DFT (r2SCAN) run on amorphous-phase Ga2O3, Ga atom (bonded to 5 O; to 4 O without the defect; 2.59 Å from the defect) at interstitial H (charge -1; as a hydroxyl; nearest metals Ga at 2.4 Å, Ga at 2.6 Å, Ga at 2.6 Å, Ga at 2.7 Å and Ga at 2.8 Å) (remark: such values missed their lab check; a learned potential made the glass; metals trap two of the electrons; includes a lasting rearrangement of the glass) finished: C_Q(⁷¹Ga) = 17.2 MHz, asymmetry parameter η of the electric field gradient tensor = 0.40
optB88-vdW//rev-vdW-DF2 run on ligand loss from Al(N(CH3)2)2F* to give Al(N(CH3)2)F* and N(CH3)2* on aluminum/ruthenium-terminated RuAl(110) (remark: this method puts whole depositions too far uphill) finished: reaction energy at infinite separation of the adsorbed species = 0.44 eV